Calculated properties

According to r²SCAN+rVV10, Ni substituting for Cr (site 1 of 2) in MoCrC2 (P-3m1) (1 in 8) has a density of states within about 0.4 eV of the Fermi level of 0.492 states/eV per atom. At the LDA level, an atomically thin sheet of rhombohedral chromium(III) iodide (layer count 1) shows an ionization potential of 5.95 eV. At the rigid-ion Morse (force field) level, a (110) slab of orthorhombic Li₂SiO₃ (lithium metasilicate) (Cmc2₁) (film thickness 9.3 Å) shows a surface energy of 0.99 J/m2. According to PBEsol, Ag substituting for Zn (site 7 of 7) in HgZn7S7Te (Pm) (1 in 14) has a substitution energy of 1.43 eV. According to PBEsol, the (100) surface of SrMnNiGe2 (I-4m2) (8.3 Å film) has a mean distance to the nearest neighbour of 2.497 Å, a distance between the film's outermost nuclei of 6.410 Å and a shortest distance between two atoms of 2.293 Å. At the HSE06 level, nickel-site hafnium in 2H-barium nickelate (1-in-6 replacement) shows a computed widest gap near the Fermi level of 3.159 eV and a computed gap between filled and empty levels of 3.159 eV. According to MS-B86bl, a (101) slab of tetragonal Mg₄AlSn intermetallic (P4/mmm) (film thickness 15.4 Å) (remark: doubtful: it includes the strain energy of another functional's geometry) has a surface energy of 0.54 J/m2. At the PBEsol+SOC level, platinum-site ruthenium in cubic PtN₂ (platinum pernitride) (Pa3̄) (1-in-8 replacement) (remark: doubtful: the moment doesn't fit the electron count, so bands are partly filled on this k-mesh) shows a net spin moment of the cell of 0.920 μB, a largest spin moment on one atom of 0.521 μB and a largest orbital moment on one atom, in size of 0.054 μB. At the PBEsol level, monoclinic La₂NiAgZn intermetallic (P2₁/m) shows a density of states within about 0.4 eV of the Fermi level of 0.793 states/eV per atom, a shear modulus (Hill average) of 14.63 GPa, a Young's modulus (Hill average) of 40.55 GPa and a Poisson's ratio (Hill average) of 0.386. At the r²SCAN level, monoclinic ordered SrTe₁.₅Se₁.₅ (Cm) shows a median energy of the optical transitions of 3.118 eV and an energy of mixing from SrTe3 and SrSe3 in the P-421m structure of -41.48 meV/atom. At the LDA level, rhombohedral MnS₂ (manganese disulfide) (R3̄m) (remark: doubtful: it relaxed to a cell whose proportions differ from the given one's by over 8%) shows a density of states within about 0.2 eV of the Fermi level of 0.544 states/eV per atom, a mean Fermi velocity of 3.081 10⁵ m/s, a spin polarisation near the Fermi level of -17.11 %, a largest spin moment on one atom of 2.327 μB, a magnetocrystalline anisotropy (positive for an easy axis) of -0.068 meV/atom and a magnetocrystalline anisotropy per volume (positive for an easy axis) of -0.626 MJ/m³. In experiments on MnS2 (Pa-3), the ordered moment is 5 μB (for Mn, 4.2 K). According to LDA, the (11-20) surface of Ti2GeN (R-3m) (6.0 Å film) has a work function of 3.71 eV. According to LDA, a neutral Br vacancy in Sr2TeBr2 (P-3m1) (30-atom cell) has a net spin moment of the cell of 1 μB and a largest spin moment on one atom of 0.030 μB. At the SevenNet-l3i5 (machine-learned potential) level, a (100) slab of orthorhombic Mg₂ZnO₃ (magnesium zinc oxide) (Cmc2₁) (film thickness 9.8 Å) shows a surface energy of 1.30 J/m2. According to r²SCAN, Au substituting for Ag in AgTlO2 (R-3m) (11.1% Au) has a density of states within about 0.4 eV of the Fermi level of 0.263 states/eV per atom. At the WC level, NaNiSO4F (C2/c) (remark: not the ground state) shows a largest spin moment on one atom of 1.654 μB. At the PBEsol level, a (101̄1) slab of trigonal Co₂Ag intermetallic (P3̄m1) (film thickness 4.5 Å) shows a magnetic moment of 1.13 μB/atom. At the PBEsol level, a (112̄0) slab of trigonal BaLaAl₂Ge₂ (barium lanthanum aluminum germanide) (P3̄m1) (film thickness 4.3 Å) shows a computed band gap of 0.00 eV. At the r²SCAN+D3(BJ) level, a sheet of CdSnSeTe (R3m) (2 layers) shows a cleavage energy of 0.32 J/m2. According to PBEsol+DMFT, a (110) film of Mg2Sc2MnS6 (about 10 Å thick (on the ordered crystal's own axes), with Te for the outermost S) has a largest lasting moment of a d shell in the paramagnet of 4.747 μB and a largest instantaneous moment of a d shell of 4.775 μB. At the mBEEF level, trigonal PdBaSbO₆ (P312) (remark: doubtful: it includes the strain energy of another functional's geometry) shows a formation energy of -1.61 eV/atom. According to HSE06, Mo substituting for Mg in MgBi2O6 (P42/mnm) (1 in 4) (remark: doubtful: it includes the strain energy of another functional's geometry) has a substitution energy of 0.32 eV. At the PBEsol level, CdBe2HgTe4 (I-42m) shows an electron effective mass of 0.26 m_e. According to vdW-DF-cx, a hexagonal ordered Ta₀.₅Nb₀.₅N(112̄0) slab (P6̄m2) (film thickness 7.3 Å) has a work function of 4.01 eV. At the LDA level, a (110) slab of orthorhombic La₃Ni₂Si₃ (lanthanum nickel silicide) (Cmcm) (film thickness 7.6 Å) (remark: doubtful: it includes the strain energy of another functional's geometry) shows a surface energy of 1.41 J/m2. According to r²SCAN, orthorhombic La₂P₂SeS (Pnma) has a mean distance from Se to its 5 nearest neighbours of 2.982 Å. At the PBEsol level, neutral antisite copper on the arsenic sublattice in monoclinic CsCuAs (cesium copper arsenide) (C2/m) (pure-element reservoirs, 36-atom supercell) shows a formation energy of 2.03 eV. According to optB88-vdW, monoclinic CdPb₂O₂Cl₂ (C2/m) has an electron effective mass of 0.49 m_e. At the r²SCAN+SOC level, rhombohedral ZnW₁₇N₁₈ (zinc tungsten nitride) (R3m) (remark: doubtful: the average over energy may be far from the value at the Fermi level itself, and can even change the other way) shows a density of states within about 0.4 eV of the Fermi level of 0.431 states/eV per atom. According to PBEsol, the (010) surface of Ag2CrGaF8 (Cmmm) (11.4 Å film) has a magnetic moment of 0.25 μB/atom. At the PET-OMAD-S (machine-learned potential) level, rhombohedral TiVC (titanium vanadium carbide) (R3m) (remark: without LO-TO splitting) shows a highest zone-center phonon of 701 cm-1. According to OFR2, oxygen-site nitrogen in cubic YCu₆O₈ (yttrium copper oxide) (Fm3̄m) (1-in-32 replacement) has a density of states within about 0.4 eV of the Fermi level of 0.441 states/eV per atom.